First-principles data

A phosphorus substitutional on selenium (next to 3 Cd and 1 Zn) in Zn2HgCd2Se5 [R3m] (site fraction 1/20) was studied in r²SCAN, where its a equals 4.178 Å, its c lattice constant equals 52.12 Å, its average bond length at the dopant site (4 nearest neighbors) equals 2.448 Å and its lattice volume change on a per-atom basis equals -0.677 %.

Within r²SCAN, MoWNbTa [Cmm2] is found to have an a of 3.220 Å, a cell parameter along the b axis of 4.606 Å and a c lattice constant of 9.017 Å.